Calculated properties

[r2SCAN] Y2Zn17 (R-3m): orbital-resolved DOS at EF for Y 4d (eV⁻¹ per Y atom) = 0.65, orbital-resolved DOS at EF for Zn 3d (eV⁻¹ per Zn atom) = 0.005
[r2SCAN] ordered Mn₂In₀.₅Ga₀.₅C (P6̄m2): orbital-resolved DOS at EF for Mn 3d (eV⁻¹ per Mn atom) = 0.62, orbital-resolved DOS at EF for In 5s (eV⁻¹ per In atom) = 0.006, orbital-resolved DOS at EF for In 5p (eV⁻¹ per In atom) = 0.086, orbital-resolved DOS at EF for Ga 4s (eV⁻¹ per Ga atom) = 0.005, orbital-resolved DOS at EF for Ga 4p (eV⁻¹ per Ga atom) = 0.11, orbital-resolved DOS at EF for C 2p (eV⁻¹ per C atom) = 0.023
[r2SCAN] La₂Ni₄PdAs₃ (P4̄m2): orbital-resolved DOS at EF for La 5d (eV⁻¹ per La atom) = 0.50, orbital-resolved DOS at EF for La 4f (eV⁻¹ per La atom) = 0.092, orbital-resolved DOS at EF for Ni 3d (eV⁻¹ per Ni atom) = 0.82, orbital-resolved DOS at EF for Pd 4d (eV⁻¹ per Pd atom) = 0.37, orbital-resolved DOS at EF for As 4s (eV⁻¹ per As atom) = 0.021, orbital-resolved DOS at EF for As 4p (eV⁻¹ per As atom) = 0.39
[r2SCAN] Hf₄MoIr₃ (I4/mmm): orbital-resolved DOS at EF for Hf 5d (eV⁻¹ per Hf atom) = 0.27, orbital-resolved DOS at EF for Mo 4d (eV⁻¹ per Mo atom) = 0.20, orbital-resolved DOS at EF for Ir 5d (eV⁻¹ per Ir atom) = 0.30
[r2SCAN] SrLa₃In₂ (Pmm2): orbital-resolved DOS at EF for Sr 4d (eV⁻¹ per Sr atom) = 0.15, orbital-resolved DOS at EF for La 5d (eV⁻¹ per La atom) = 0.54, orbital-resolved DOS at EF for La 4f (eV⁻¹ per La atom) = 0.057, orbital-resolved DOS at EF for In 5s (eV⁻¹ per In atom) = 0.009, orbital-resolved DOS at EF for In 5p (eV⁻¹ per In atom) = 0.32
[r2SCAN] Sr3Pt2Ga4 (C2/m): orbital-resolved DOS at EF for Sr 4d (eV⁻¹ per Sr atom) = 0.40, orbital-resolved DOS at EF for Pt 5d (eV⁻¹ per Pt atom) = 0.29, orbital-resolved DOS at EF for Ga 4s (eV⁻¹ per Ga atom) = 0.044, orbital-resolved DOS at EF for Ga 4p (eV⁻¹ per Ga atom) = 0.75
[r2SCAN] Pd13Si2 (P-1): orbital-resolved DOS at EF for Pd 4d (eV⁻¹ per Pd atom) = 0.50, orbital-resolved DOS at EF for Si 3p (eV⁻¹ per Si atom) = 0.20
[r2SCAN] Sr₂Pd₃CuSi₂ (P3m1): orbital-resolved DOS at EF for Sr 4d (eV⁻¹ per Sr atom) = 0.36, orbital-resolved DOS at EF for Pd 4d (eV⁻¹ per Pd atom) = 0.26, orbital-resolved DOS at EF for Cu 3d (eV⁻¹ per Cu atom) = 0.14, orbital-resolved DOS at EF for Si 3p (eV⁻¹ per Si atom) = 0.69
[r2SCAN] BaCa₄Zn₂ (Cmmm): orbital-resolved DOS at EF for Ba 5d (eV⁻¹ per Ba atom) = 1.57, orbital-resolved DOS at EF for Ca 3d (eV⁻¹ per Ca atom) = 0.67, orbital-resolved DOS at EF for Zn 3d (eV⁻¹ per Zn atom) = 0.004
[r2SCAN] Y₄AlSn₃ (Pmm2): orbital-resolved DOS at EF for Y 4d (eV⁻¹ per Y atom) = 0.85, orbital-resolved DOS at EF for Al 3p (eV⁻¹ per Al atom) = 0.32, orbital-resolved DOS at EF for Sn 5s (eV⁻¹ per Sn atom) = 0.006, orbital-resolved DOS at EF for Sn 5p (eV⁻¹ per Sn atom) = 0.20
[r2SCAN] La₂CuAg₃Sn₄ (P4̄m2): orbital-resolved DOS at EF for La 5d (eV⁻¹ per La atom) = 0.58, orbital-resolved DOS at EF for La 4f (eV⁻¹ per La atom) = 0.11, orbital-resolved DOS at EF for Cu 3d (eV⁻¹ per Cu atom) = 0.11, orbital-resolved DOS at EF for Ag 4d (eV⁻¹ per Ag atom) = 0.071, orbital-resolved DOS at EF for Sn 5s (eV⁻¹ per Sn atom) = 0.051, orbital-resolved DOS at EF for Sn 5p (eV⁻¹ per Sn atom) = 0.39
[r2SCAN] CaZnSi2 (Cmcm): orbital-resolved DOS at EF for Ca 3d (eV⁻¹ per Ca atom) = 0.25, orbital-resolved DOS at EF for Zn 3d (eV⁻¹ per Zn atom) = 0.012, orbital-resolved DOS at EF for Si 3p (eV⁻¹ per Si atom) = 0.27